First-principles data

According to DD-PBE0 on HSE06 geometries, an interstitial tungsten atom (Wᵢ) in c-silicon (charge +1, spin 1/2, about C3v symmetry, nucleus: W with 10 Si at 2.43 to 2.79 Å, part of the defect and with the most spin) (remark: transition-metal guests' couplings missed their lab check; sensitive to the k-mesh; rough, as it's sensitive to the k-mesh; the orbital term is left out, and may be large; the isotropic part lacks core polarization) has a ¹⁸³W anisotropic HFCC (A∥ − A_iso)/2 of 7.49 MHz. According to HSE, a defect pair of a tungsten substitutional on indium and the indium vacancy (W_In–V_In) in IGZO in No. 10 (Ga and Zn ordered in rows, charge +1, spin 1/2, on the In site with 6 O at a mean 2.19 Å and the In site with 6 O at a mean 2.19 Å, about C1 symmetry, nucleus: W with 6 O at 1.80 to 2.17 Å, part of the defect, 5.23 Å from the atom with the most spin) (remark: transition-metal guests' couplings missed their lab check; the isotropic part lacks core polarization; in a test radical the isotropic part was over 25% off the all-electron value) has a ¹⁸³W anisotropic HFCC (A∥ − A_iso)/2 of 0.03 MHz. At the DD-PBE0 on HSE06 geometries level, W on Hf's site in monoclinic HfO2 in P21/c (charge 0, spin 1, about C1 symmetry, nucleus: W with 7 O at 2.02 to 2.19 Å, part of the defect and with the most spin) (remark: transition-metal guests' couplings missed their lab check; the orbital term is left out, and may be large; the isotropic part lacks core polarization) shows a ¹⁸³W anisotropic HFCC (A∥ − A_iso)/2 of 9.81 MHz.